[HSE06] InSbTe2 (P4/mmm): calculated band gap = 0.00 eV
[GW (G0W0@PBEsol)] TlBiF6 (R-3m): calculated band gap = 4.99 eV